chalcopyrite CdGeP2 (space group I-42d) | HSE06 hybrid DFT | heat of formation: -0.16 eV/atom [measured: formation enthalpy = -0.252 eV/atom]